Relaxed structures from a DFT study of these cases:
- bis(ethylcyclopentadienyl)ruthenium adsorbed on a full inhibitor layer of (dimethylamino)trimethylsilane (bound by SiMe3(NMe2) → SiC3H9* + C2H6N*; 1.1 per nm²) on Ru(0001), with a quarter layer of O in hcp hollows (2×2)
- the reaction Ru(EtCp)2 → C14H17Ru* + H* (by C-H scission, on the surface's metal atoms; Ru(EtCp)2 = bis(ethylcyclopentadienyl)ruthenium) at a full inhibitor layer of (dimethylamino)trimethylsilane (bound by SiMe3(NMe2) → SiC3H9* + C2H6N*; 1.1 per nm²) on Ru(0001), with a quarter layer of O in hcp hollows (2×2)
- the reaction Ru(EtCp)2 → C14H17Ru* + H* (by C-H scission, with the H going to the surface's O; Ru(EtCp)2 = bis(ethylcyclopentadienyl)ruthenium) at a full inhibitor layer of (dimethylamino)trimethylsilane (bound by SiMe3(NMe2) → SiC3H9* + C2H6N*; 1.1 per nm²) on Ru(0001), with a quarter layer of O in hcp hollows (2×2)
- the reaction [C2H6N]* + Ru(EtCp)2 → EtCp* + [C2H6N]Ru(EtCp) (Ru(EtCp)2 = bis(ethylcyclopentadienyl)ruthenium) at a full inhibitor layer of (dimethylamino)trimethylsilane (bound by SiMe3(NMe2) → SiC3H9* + C2H6N*; 1.1 per nm²) on Ru(0001), with a quarter layer of O in hcp hollows (2×2)
- bis(ethylcyclopentadienyl)ruthenium adsorbed on a full inhibitor layer of (dimethylamino)trimethylsilane (bound by SiMe3(NMe2) → SiC3H9* + C2H6N*; 1.1 per nm²), less one molecule per cell, on Ru(0001), with a quarter layer of O in hcp hollows (2×2)
- the reaction Ru(EtCp)2 → C14H17Ru* + H* (by C-H scission, on the surface's metal atoms; Ru(EtCp)2 = bis(ethylcyclopentadienyl)ruthenium) at a full inhibitor layer of (dimethylamino)trimethylsilane (bound by SiMe3(NMe2) → SiC3H9* + C2H6N*; 1.1 per nm²), less one molecule per cell, on Ru(0001), with a quarter layer of O in hcp hollows (2×2)

They can include metastable forms and reference structures, such as a clean host or a free molecule. Learned potentials proposed many of the starting structures, and made any amorphous part.

A slab (C24H48N2O7Ru113Si2), relaxed in r2SCAN+rVV10 with the first 56 atoms held:
196
Lattice="14.2712 0 0 -7.1356 12.3592 0 0 0 27.5" pbc="T T F"
Ru 4.077 0.589 6
Ru 11.213 0.589 6
Ru -0.51 1.471 6
Ru 6.626 1.471 6
Ru 2.039 2.354 6
Ru 9.174 2.354 6
Ru 4.587 3.237 6
Ru 11.723 3.237 6
Ru 0 4.12 6
Ru 7.136 4.12 6
Ru 2.548 5.003 6
Ru 9.684 5.003 6
Ru -2.039 5.885 6
Ru 5.097 5.885 6
Ru 0.51 6.768 6
Ru 7.645 6.768 6
Ru -4.078 7.651 6
Ru 3.058 7.651 6
Ru -1.529 8.534 6
Ru 5.607 8.534 6
Ru 1.019 9.417 6
Ru 8.155 9.417 6
Ru -3.568 10.299 6
Ru 3.568 10.299 6
Ru -1.019 11.182 6
Ru 6.116 11.182 6
Ru -5.606 12.065 6
Ru 1.529 12.065 6
Ru 5.606 0.294 8.126
Ru 12.742 0.294 8.126
Ru 1.019 1.177 8.126
Ru 8.155 1.177 8.126
Ru 3.568 2.06 8.126
Ru 10.703 2.06 8.126
Ru -1.019 2.943 8.126
Ru 6.116 2.943 8.126
Ru 1.529 3.826 8.126
Ru 8.665 3.826 8.126
Ru 4.078 4.708 8.126
Ru 11.213 4.708 8.126
Ru -0.51 5.591 8.126
Ru 6.626 5.591 8.126
Ru 2.039 6.474 8.126
Ru 9.174 6.474 8.126
Ru -2.549 7.357 8.126
Ru 4.587 7.357 8.126
Ru 0 8.239 8.126
Ru 7.136 8.239 8.126
Ru -4.587 9.122 8.126
Ru 2.548 9.122 8.126
Ru -2.039 10.005 8.126
Ru 5.097 10.005 8.126
Ru 0.51 10.888 8.126
Ru 7.645 10.888 8.126
Ru -4.077 11.771 8.126
Ru 3.058 11.771 8.126
Ru 4.076 0.596 10.22
Ru 11.222 0.611 10.244
Ru 9.182 2.354 10.229
Ru -0.005 4.113 10.228
Ru 5.091 5.892 10.226
Ru -4.083 7.642 10.223
Ru 1.021 9.412 10.218
Ru 8.171 9.413 10.248
Ru 3.563 10.268 10.244
Ru 6.645 1.44 10.272
Ru -0.527 1.48 10.26
Ru 2.05 2.362 10.27
Ru 4.554 3.242 10.278
Ru 11.729 3.208 10.262
Ru 7.164 4.157 10.269
Ru 2.556 4.969 10.261
Ru 9.658 4.99 10.266
Ru -2.017 5.905 10.251
Ru 0.482 6.774 10.259
Ru 7.629 6.757 10.262
Ru 3.076 7.667 10.28
Ru -1.524 8.5 10.267
Ru 5.586 8.525 10.262
Ru -3.611 10.308 10.262
Ru -0.999 11.205 10.276
Ru 6.11 11.18 10.256
Ru -5.59 12.067 10.255
Ru 1.511 12.063 10.28
Ru 12.723 0.304 12.333
Ru 0.979 1.165 12.28
Ru -1.082 2.883 12.35
Ru 6.111 2.937 12.261
Ru 11.226 4.704 12.262
Ru -0.54 5.657 12.349
Ru 2.025 6.456 12.262
Ru 9.16 6.473 12.309
Ru 7.107 8.283 12.276
Ru -2.022 10.001 12.26
Ru 5.068 9.991 12.336
Ru 7.647 10.883 12.277
Ru 3.122 11.756 12.277
Ru 5.705 0.284 12.362
Ru 8.112 1.096 12.365
Ru 3.527 2.136 12.379
Ru 10.777 2.071 12.369
Ru 1.61 3.798 12.366
Ru 3.998 4.647 12.367
Ru -2.442 7.321 12.359
Ru 4.549 7.448 12.376
Ru -0.054 8.162 12.362
Ru 2.608 9.079 12.369
Ru -4.609 9.204 12.415
Ru 0.486 10.971 12.371
Ru -4.122 11.715 12.425
Ru 8.634 3.923 12.461
Ru 6.716 5.59 12.459
O 4.129 0.652 13.54
O 9.191 2.292 13.532
O 5.007 5.894 13.529
O -4.014 7.611 13.531
O 0.991 9.399 13.511
O -0.011 4.129 13.733
O 4.59 11.465 13.884
N 7.604 4.676 14.139
N -4.342 10.437 14.071
H 6.261 2.946 14.24
H -2.28 9.809 14.25
H 7.869 10.85 14.435
H 8.936 6.231 14.72
C 6.743 3.746 14.856
C -3.149 10.166 14.857
C -5.463 10.639 14.978
C 8.285 5.477 15.162
H 7.24 0.913 15.334
H 5.927 4.288 15.342
H 11.763 3.951 15.431
Si -0.054 4.253 15.413
H 0.825 6.553 15.381
H -0.494 10.682 15.425
H -2.81 11.049 15.405
H 10 1.122 15.509
H -0.12 1.807 15.533
H -2.074 5.666 15.501
H -3.33 9.334 15.548
H 2.161 10.295 15.456
Si 4.345 11.483 15.54
H 7.319 3.187 15.603
H 2.141 5.381 15.553
H 8.634 9.739 15.582
H -5.286 11.494 15.641
H 11.7 1.56 15.688
H 3.511 9.174 15.653
H 1.526 2.397 15.778
H 8.897 4.822 15.796
H 7.541 5.985 15.789
C -1.81 4.671 15.872
C 1.122 5.62 15.872
C 10.935 0.841 15.996
C 0.477 2.579 16.03
C 3.12 10.152 15.954
H 3.411 0.716 16.11
H 6.324 10.118 16.144
C 7.321 0.29 16.214
H 6.71 11.85 16.247
H -0.898 8.499 16.261
C -0.15 11.267 16.265
H 4.37 3.12 16.408
C 5.938 11.1 16.427
H -1.953 4.66 16.956
H 1.137 5.797 16.951
H 2.941 10.134 17.033
C 3.722 0.605 17.14
H 10.799 0.928 17.078
H 0.357 2.461 17.109
C -1.056 8.541 17.342
C 7.807 0.672 17.499
C 4.482 3.069 17.496
H -2.037 8.984 17.526
H 5.745 11.081 17.504
H -3.904 10.833 17.647
C 0.126 10.773 17.577
Ru 5.748 0.008 17.714
H 5.495 3.411 17.728
H -1.067 7.513 17.709
H 8.156 1.653 17.784
H 3.596 5.027 17.82
H 1.004 8.871 17.849
C 4.314 1.647 17.921
H 2.447 3.689 17.937
C -3.488 11.784 17.943
C 0.033 9.352 18.033
C 3.469 3.999 18.165
C 0.636 11.874 18.338
H -0.119 9.336 19.116
C 4.605 1.098 19.211
C -2.942 12.09 19.225
H 3.587 3.985 19.25
H 0.949 11.828 19.371
H 5.048 1.635 20.038
H -2.869 11.411 20.06

A slab (C24H48N2O7Ru113Si2), relaxed in r2SCAN+rVV10 with the first 56 atoms held:
196
Lattice="14.2712 0 0 -7.1356 12.3592 0 0 0 27.5" pbc="T T F"
Ru 4.077 0.589 6
Ru 11.213 0.589 6
Ru -0.51 1.471 6
Ru 6.626 1.471 6
Ru 2.039 2.354 6
Ru 9.174 2.354 6
Ru 4.587 3.237 6
Ru 11.723 3.237 6
Ru 0 4.12 6
Ru 7.136 4.12 6
Ru 2.548 5.003 6
Ru 9.684 5.003 6
Ru -2.039 5.885 6
Ru 5.097 5.885 6
Ru 0.51 6.768 6
Ru 7.645 6.768 6
Ru -4.078 7.651 6
Ru 3.058 7.651 6
Ru -1.529 8.534 6
Ru 5.607 8.534 6
Ru 1.019 9.417 6
Ru 8.155 9.417 6
Ru -3.568 10.299 6
Ru 3.568 10.299 6
Ru -1.019 11.182 6
Ru 6.116 11.182 6
Ru -5.606 12.065 6
Ru 1.529 12.065 6
Ru 5.606 0.294 8.126
Ru 12.742 0.294 8.126
Ru 1.019 1.177 8.126
Ru 8.155 1.177 8.126
Ru 3.568 2.06 8.126
Ru 10.703 2.06 8.126
Ru -1.019 2.943 8.126
Ru 6.116 2.943 8.126
Ru 1.529 3.826 8.126
Ru 8.665 3.826 8.126
Ru 4.078 4.708 8.126
Ru 11.213 4.708 8.126
Ru -0.51 5.591 8.126
Ru 6.626 5.591 8.126
Ru 2.039 6.474 8.126
Ru 9.174 6.474 8.126
Ru -2.549 7.357 8.126
Ru 4.587 7.357 8.126
Ru 0 8.239 8.126
Ru 7.136 8.239 8.126
Ru -4.587 9.122 8.126
Ru 2.548 9.122 8.126
Ru -2.039 10.005 8.126
Ru 5.097 10.005 8.126
Ru 0.51 10.888 8.126
Ru 7.645 10.888 8.126
Ru -4.077 11.771 8.126
Ru 3.058 11.771 8.126
Ru 4.076 0.596 10.221
Ru 11.222 0.612 10.244
Ru 9.183 2.355 10.229
Ru -0.005 4.113 10.228
Ru 5.091 5.892 10.225
Ru -4.082 7.642 10.222
Ru 1.021 9.412 10.218
Ru 8.171 9.413 10.248
Ru 3.563 10.268 10.244
Ru 6.645 1.44 10.272
Ru -0.527 1.48 10.261
Ru 2.051 2.36 10.27
Ru 4.554 3.241 10.277
Ru 11.73 3.208 10.262
Ru 7.165 4.156 10.268
Ru 2.557 4.969 10.26
Ru 9.658 4.99 10.265
Ru -2.017 5.904 10.251
Ru 0.482 6.773 10.26
Ru 7.629 6.758 10.261
Ru 3.076 7.667 10.28
Ru -1.523 8.5 10.268
Ru 5.585 8.526 10.262
Ru -3.611 10.308 10.262
Ru -0.999 11.205 10.276
Ru 6.11 11.18 10.256
Ru -5.59 12.067 10.256
Ru 1.511 12.063 10.28
Ru 12.723 0.303 12.333
Ru 0.979 1.165 12.281
Ru 6.11 2.939 12.261
Ru 11.226 4.704 12.262
Ru 2.025 6.456 12.262
Ru 9.161 6.473 12.308
Ru 7.106 8.283 12.275
Ru -2.021 10.001 12.26
Ru 5.069 9.991 12.336
Ru 7.647 10.883 12.277
Ru 3.121 11.756 12.277
Ru 5.706 0.283 12.362
Ru 8.113 1.096 12.364
Ru 3.528 2.136 12.379
Ru 10.778 2.072 12.369
Ru -1.08 2.885 12.352
Ru 1.611 3.798 12.363
Ru 3.999 4.647 12.365
Ru -0.54 5.655 12.352
Ru -2.44 7.32 12.359
Ru 4.548 7.448 12.376
Ru -0.053 8.162 12.364
Ru 2.608 9.079 12.369
Ru -4.607 9.202 12.412
Ru 0.486 10.971 12.371
Ru -4.123 11.714 12.43
Ru 8.636 3.926 12.459
Ru 6.715 5.592 12.453
O 4.132 0.652 13.54
O 9.191 2.292 13.53
O 5.009 5.895 13.527
O -4.014 7.609 13.53
O 0.991 9.4 13.514
O 0.001 4.128 13.736
O 4.582 11.464 13.885
N 7.6 4.679 14.132
N -4.342 10.426 14.073
H 6.349 2.885 14.218
H -2.279 9.795 14.252
H 7.865 10.826 14.431
H 8.906 6.247 14.73
C 6.727 3.746 14.829
C -3.15 10.145 14.859
C -5.473 10.597 14.976
H 5.856 4.267 15.233
C 8.258 5.487 15.165
H 7.227 1.071 15.307
Si 0.019 4.231 15.419
H 0.974 6.508 15.433
H -2.811 11.021 15.417
H 9.968 1.105 15.51
H 11.832 4.005 15.51
H 2.254 5.286 15.481
H -3.336 9.305 15.539
H 8.619 9.675 15.545
H 2.134 10.317 15.468
H -0.461 10.84 15.457
Si 4.33 11.484 15.54
H -0.18 1.791 15.61
H 1.513 2.292 15.62
H 7.271 3.245 15.639
H -1.953 5.706 15.568
H 11.661 1.57 15.681
H 3.471 9.178 15.66
H -5.305 11.426 15.672
H 8.866 4.838 15.808
H 7.499 5.987 15.782
C -1.708 4.703 15.932
C 1.262 5.543 15.865
H 3.341 0.611 15.979
C 10.909 0.839 15.994
C 0.517 2.537 16.002
C 3.096 10.163 15.959
H 4.27 3.092 16.142
H 6.3 10.109 16.14
C 7.292 0.481 16.208
H 6.699 11.838 16.239
H -0.628 8.648 16.275
C -0.146 11.452 16.289
C 5.923 11.094 16.425
H 1.339 5.672 16.949
C 3.632 0.588 17.02
H -1.821 4.696 17.02
H 2.926 10.152 17.039
H 10.774 0.927 17.076
H 0.539 2.449 17.091
C 4.105 3.126 17.225
C -0.916 8.704 17.329
H 3.097 3.541 17.354
H 5.086 5.045 17.449
H -1.934 9.095 17.382
C 7.734 0.911 17.494
H 5.735 11.078 17.503
C 0.107 11.003 17.622
Ru 5.681 0.19 17.669
C 4.099 1.726 17.746
H -0.917 7.686 17.723
H -3.823 10.816 17.652
H 8.065 1.904 17.758
H 6.121 3.653 17.816
C 5.108 4.051 17.9
C -3.501 11.817 17.894
H 1.046 9.162 18.066
C 0.037 9.593 18.117
C 0.569 12.137 18.365
H 4.883 4.167 18.962
C 4.409 1.284 19.072
H -0.241 9.599 19.175
C -3.016 12.248 19.164
H 0.862 12.128 19.404
H 4.781 1.903 19.874
H -2.905 11.633 20.043

A slab (C24H48N2O7Ru113Si2), relaxed in r2SCAN+rVV10 with the first 56 atoms held:
196
Lattice="14.2712 0 0 -7.1356 12.3592 0 0 0 27.5" pbc="T T F"
Ru 4.077 0.589 6
Ru 11.213 0.589 6
Ru -0.51 1.471 6
Ru 6.626 1.471 6
Ru 2.039 2.354 6
Ru 9.174 2.354 6
Ru 4.587 3.237 6
Ru 11.723 3.237 6
Ru 0 4.12 6
Ru 7.136 4.12 6
Ru 2.548 5.003 6
Ru 9.684 5.003 6
Ru -2.039 5.885 6
Ru 5.097 5.885 6
Ru 0.51 6.768 6
Ru 7.645 6.768 6
Ru -4.078 7.651 6
Ru 3.058 7.651 6
Ru -1.529 8.534 6
Ru 5.607 8.534 6
Ru 1.019 9.417 6
Ru 8.155 9.417 6
Ru -3.568 10.299 6
Ru 3.568 10.299 6
Ru -1.019 11.182 6
Ru 6.116 11.182 6
Ru -5.606 12.065 6
Ru 1.529 12.065 6
Ru 5.606 0.294 8.126
Ru 12.742 0.294 8.126
Ru 1.019 1.177 8.126
Ru 8.155 1.177 8.126
Ru 3.568 2.06 8.126
Ru 10.703 2.06 8.126
Ru -1.019 2.943 8.126
Ru 6.116 2.943 8.126
Ru 1.529 3.826 8.126
Ru 8.665 3.826 8.126
Ru 4.078 4.708 8.126
Ru 11.213 4.708 8.126
Ru -0.51 5.591 8.126
Ru 6.626 5.591 8.126
Ru 2.039 6.474 8.126
Ru 9.174 6.474 8.126
Ru -2.549 7.357 8.126
Ru 4.587 7.357 8.126
Ru 0 8.239 8.126
Ru 7.136 8.239 8.126
Ru -4.587 9.122 8.126
Ru 2.548 9.122 8.126
Ru -2.039 10.005 8.126
Ru 5.097 10.005 8.126
Ru 0.51 10.888 8.126
Ru 7.645 10.888 8.126
Ru -4.077 11.771 8.126
Ru 3.058 11.771 8.126
Ru 4.08 0.599 10.209
Ru 11.227 0.61 10.218
Ru -0.516 1.465 10.245
Ru 9.189 2.357 10.23
Ru 2.557 4.983 10.233
Ru -2.028 5.896 10.222
Ru 5.09 5.882 10.225
Ru 0.496 6.771 10.244
Ru -4.081 7.657 10.248
Ru 1.023 9.41 10.216
Ru 6.638 1.437 10.258
Ru 2.044 2.352 10.254
Ru 4.552 3.238 10.266
Ru 11.705 3.225 10.266
Ru 0.011 4.123 10.256
Ru 7.174 4.152 10.262
Ru 9.68 4.982 10.282
Ru 7.625 6.76 10.273
Ru 3.067 7.65 10.269
Ru -1.536 8.507 10.271
Ru 5.582 8.511 10.259
Ru 8.173 9.413 10.266
Ru -3.61 10.302 10.27
Ru 3.564 10.275 10.256
Ru -1.001 11.203 10.27
Ru 6.114 11.188 10.269
Ru -5.588 12.07 10.25
Ru 1.517 12.054 10.277
Ru 6.109 2.926 12.245
Ru 12.74 0.328 12.315
Ru 8.092 1.09 12.343
Ru 0.963 1.204 12.284
Ru -0.996 2.928 12.273
Ru 1.573 3.812 12.307
Ru 4.002 4.635 12.343
Ru 11.287 4.715 12.31
Ru -0.509 5.617 12.317
Ru 1.985 6.399 12.29
Ru 9.164 6.475 12.302
Ru -0.018 8.217 12.325
Ru 7.112 8.277 12.331
Ru -2.021 9.997 12.261
Ru 5.095 9.979 12.31
Ru 7.648 10.925 12.274
Ru 3.111 11.779 12.282
Ru 5.698 0.286 12.352
Ru 10.776 2.037 12.39
Ru 3.522 2.137 12.358
Ru 8.64 3.895 12.429
Ru 6.728 5.542 12.433
Ru -2.442 7.319 12.403
Ru 2.562 9.142 12.365
Ru 0.479 10.973 12.372
Ru -4.1 11.733 12.402
Ru 4.582 7.424 12.495
Ru -4.622 9.241 12.455
H 2.945 7.576 13.332
O 4.13 0.664 13.533
O 9.136 2.295 13.508
O 5.067 5.741 13.54
O -4.081 7.64 13.542
O 0.978 9.467 13.559
O 11.282 0.525 13.91
O -1.907 5.814 13.95
N 7.621 4.583 14.123
C 5.479 8.445 14.079
N -4.327 10.544 14.099
H 5.904 3.234 14.193
H -2.26 9.97 14.312
H 7.891 10.95 14.475
H 7.07 6.95 14.643
H 4.17 10.214 14.668
C 6.775 3.601 14.794
H 9.068 6.001 14.756
C 6.6 7.893 14.849
C 5.047 9.612 14.868
C -3.134 10.323 14.903
C -5.397 11.008 14.975
H 7.357 2.738 15.133
C 8.459 5.19 15.157
H 2.49 6.303 15.194
H 0.416 7.626 15.173
H 11.082 3.248 15.295
H -5.229 12.051 15.268
H 0.502 4.534 15.436
H -2.821 11.246 15.403
H -0.54 1.553 15.538
Si -1.459 6.028 15.549
H -1.081 8.488 15.492
Si 11.394 0.798 15.557
H 9.13 4.434 15.568
H -3.314 9.532 15.643
H 6.529 12.164 15.619
H 6.276 4.069 15.651
C -0.5 7.606 15.765
H -0.93 3.64 15.945
H -5.462 10.389 15.873
H 2.194 11.894 15.903
C 13.203 0.713 15.999
H 9.676 2.488 16.046
C 10.765 2.489 16.015
H 7.836 5.575 15.975
C 6.826 8.66 16.034
C 5.883 9.73 16.029
C -0.398 4.585 16.056
C 3.003 6.596 16.101
Ru 4.788 7.866 16.101
H -3.656 6.927 16.2
H 4.487 4.955 16.341
C 3.147 11.941 16.443
H 3.521 10.922 16.536
C -2.979 6.181 16.622
H 8.874 8.504 16.579
H 10.747 5.246 16.741
C 4.076 5.882 16.708
H 2.028 8.534 16.66
H -0.224 7.697 16.821
H 5.787 10.483 16.795
C 2.764 7.773 16.874
H 11.145 2.767 17.003
H 13.363 0.765 17.081
H -0.088 4.681 17.101
C 7.891 8.378 17.052
H 7.845 7.322 17.331
H 2.935 12.316 17.449
H -2.677 6.523 17.617
C 4.495 6.611 17.861
C 3.685 7.79 17.971
H 7.915 10.305 18.06
C 7.798 9.245 18.298
H 5.286 6.331 18.543
H 3.471 9.776 18.694
H 6.828 9.119 18.782
H 8.574 8.978 19.017
C 3.695 8.781 19.088
H 4.696 8.831 19.525
H 1.669 8.382 19.755
C 2.678 8.413 20.171
H 2.895 7.429 20.59
H 2.689 9.141 20.983

A slab (C24H48N2O7Ru113Si2), relaxed in r2SCAN+rVV10 with the first 56 atoms held:
196
Lattice="14.2712 0 0 -7.1356 12.3592 0 0 0 27.5" pbc="T T F"
Ru 4.077 0.589 6
Ru 11.213 0.589 6
Ru -0.51 1.471 6
Ru 6.626 1.471 6
Ru 2.039 2.354 6
Ru 9.174 2.354 6
Ru 4.587 3.237 6
Ru 11.723 3.237 6
Ru 0 4.12 6
Ru 7.136 4.12 6
Ru 2.548 5.003 6
Ru 9.684 5.003 6
Ru -2.039 5.885 6
Ru 5.097 5.885 6
Ru 0.51 6.768 6
Ru 7.645 6.768 6
Ru -4.078 7.651 6
Ru 3.058 7.651 6
Ru -1.529 8.534 6
Ru 5.607 8.534 6
Ru 1.019 9.417 6
Ru 8.155 9.417 6
Ru -3.568 10.299 6
Ru 3.568 10.299 6
Ru -1.019 11.182 6
Ru 6.116 11.182 6
Ru -5.606 12.065 6
Ru 1.529 12.065 6
Ru 5.606 0.294 8.126
Ru 12.742 0.294 8.126
Ru 1.019 1.177 8.126
Ru 8.155 1.177 8.126
Ru 3.568 2.06 8.126
Ru 10.703 2.06 8.126
Ru -1.019 2.943 8.126
Ru 6.116 2.943 8.126
Ru 1.529 3.826 8.126
Ru 8.665 3.826 8.126
Ru 4.078 4.708 8.126
Ru 11.213 4.708 8.126
Ru -0.51 5.591 8.126
Ru 6.626 5.591 8.126
Ru 2.039 6.474 8.126
Ru 9.174 6.474 8.126
Ru -2.549 7.357 8.126
Ru 4.587 7.357 8.126
Ru 0 8.239 8.126
Ru 7.136 8.239 8.126
Ru -4.587 9.122 8.126
Ru 2.548 9.122 8.126
Ru -2.039 10.005 8.126
Ru 5.097 10.005 8.126
Ru 0.51 10.888 8.126
Ru 7.645 10.888 8.126
Ru -4.077 11.771 8.126
Ru 3.058 11.771 8.126
Ru 4.079 0.599 10.21
Ru 11.227 0.61 10.218
Ru -0.516 1.466 10.245
Ru 9.189 2.356 10.23
Ru 2.557 4.983 10.233
Ru -2.027 5.897 10.223
Ru 5.09 5.882 10.224
Ru 0.496 6.771 10.244
Ru -4.081 7.657 10.248
Ru 1.022 9.41 10.216
Ru 6.638 1.438 10.258
Ru 2.044 2.352 10.254
Ru 4.552 3.237 10.266
Ru 11.704 3.225 10.267
Ru 0.011 4.123 10.256
Ru 7.174 4.152 10.262
Ru 9.681 4.982 10.282
Ru 7.625 6.76 10.272
Ru 3.067 7.65 10.268
Ru -1.536 8.508 10.271
Ru 5.582 8.511 10.257
Ru 8.173 9.414 10.265
Ru -3.609 10.303 10.271
Ru 3.564 10.275 10.255
Ru -1.001 11.204 10.27
Ru 6.114 11.189 10.269
Ru -5.588 12.07 10.25
Ru 1.518 12.054 10.277
Ru 6.109 2.926 12.246
Ru 12.74 0.329 12.317
Ru 8.092 1.09 12.344
Ru 0.963 1.204 12.285
Ru -0.996 2.928 12.274
Ru 1.572 3.812 12.307
Ru 4.002 4.635 12.342
Ru 11.289 4.716 12.31
Ru -0.509 5.618 12.317
Ru 1.986 6.399 12.29
Ru 9.164 6.474 12.302
Ru -0.017 8.217 12.325
Ru 7.111 8.28 12.328
Ru -2.021 9.998 12.262
Ru 5.094 9.978 12.309
Ru 7.645 10.925 12.273
Ru 3.112 11.779 12.282
Ru 5.697 0.286 12.353
Ru 10.776 2.037 12.391
Ru 3.522 2.137 12.358
Ru 8.641 3.895 12.43
Ru 6.73 5.544 12.432
Ru -2.442 7.32 12.405
Ru 2.562 9.143 12.363
Ru 0.479 10.973 12.372
Ru -4.102 11.733 12.404
Ru 4.584 7.424 12.493
Ru -4.622 9.241 12.452
H 2.949 7.577 13.328
O 4.129 0.663 13.535
O 9.135 2.295 13.51
O 5.069 5.74 13.536
O -4.082 7.641 13.541
O 0.979 9.466 13.558
O 11.28 0.521 13.911
O -1.9 5.828 13.953
N 7.625 4.588 14.124
C 5.469 8.442 14.083
N -4.337 10.539 14.098
H 5.91 3.236 14.197
H -2.281 9.941 14.317
H 7.877 10.939 14.468
H 7.079 6.965 14.643
H 9.078 6.004 14.748
H 4.129 10.183 14.676
C 6.778 3.61 14.799
C 6.585 7.894 14.86
C 5.012 9.592 14.88
C -3.146 10.319 14.906
C -5.413 10.99 14.973
H 7.36 2.751 15.147
C 8.467 5.197 15.153
H 2.307 6.498 15.236
H 0.383 7.712 15.179
H 11.098 3.243 15.288
H -5.249 12.029 15.284
H 0.531 4.567 15.436
H -2.822 11.246 15.391
Si 11.385 0.79 15.56
H -0.543 1.523 15.557
H 9.136 4.44 15.566
Si -1.449 6.041 15.552
H -1.131 8.507 15.576
H 6.511 12.132 15.644
H 6.274 4.085 15.65
H -3.335 9.542 15.658
C -0.515 7.633 15.792
H -0.899 3.653 15.911
H -5.484 10.356 15.861
H 2.168 11.912 15.899
C 13.19 0.688 16.016
H 9.686 2.5 16.047
C 10.775 2.49 16.012
C -0.377 4.601 16.046
H 4.309 4.929 16.03
H 7.848 5.588 15.971
C 2.912 6.658 16.118
Ru 4.769 7.824 16.096
C 6.792 8.652 16.054
C 5.831 9.708 16.051
H -3.653 6.916 16.218
C 3.119 11.947 16.442
C 3.984 5.823 16.542
H 3.477 10.923 16.542
C -2.969 6.17 16.629
H 8.832 8.51 16.637
H 10.764 5.23 16.739
H -0.213 7.688 16.843
H 5.715 10.45 16.824
H 11.16 2.768 16.998
C 2.81 7.75 17.033
H 2.103 8.563 16.973
H 13.339 0.742 17.099
H -0.08 4.681 17.096
C 7.841 8.37 17.087
H 7.801 7.31 17.355
H 2.909 12.328 17.446
H -2.668 6.503 17.627
C 4.561 6.381 17.727
H 6.365 5.272 17.897
C 3.825 7.577 18.026
H 7.837 10.285 18.114
C 7.714 9.223 18.34
C 5.646 5.774 18.554
H 6.73 9.093 18.797
H 4.013 8.235 18.863
H 4.564 3.964 19.066
H 6.196 6.565 19.073
H 8.471 8.949 19.076
C 5.096 4.771 19.571
H 5.901 4.333 20.162
H 4.396 5.256 20.252
